Simulation summary

compound	space group	system	functional	result
tetragonal scheelite BVO(1 1 2) slab	-	-	DFT (r2SCAN)	surface energy σ 0.52 J/m2
MgZr2O5	Cmcm	temperature: 600	hybrid DFT (HSE06)	lattice thermal conductivity along the most conductive direction at 600 K from the Boltzmann transport equation with HSE06 5.05 W/m-K; average isotopically pure lattice thermal conductivity at 600 K (BTE, HSE06) 4.66 W/m-K; four-phonon scattering fraction for heat-carrying phonons at 600 K (BTE, HSE06) 13.6 %; HSE06 BTE mean free path Λ50 at 50% thermal conductivity accumulation at 600 K 29.4 nm; phonon thermal conductivity along a at 600 K from the BTE with HSE06 force constants 5.05 W/m-K; HSE06-BTE κl ∥ b at 600 K 4.04 W/m-K
Sn2O3	R-3	-	hybrid DFT (HSE06)	calculated minimum vertical gap between the valence and conduction bands 3.48 eV
CeIrGe3	I4mm	-	DFT (r2SCAN)	K0 111 GPa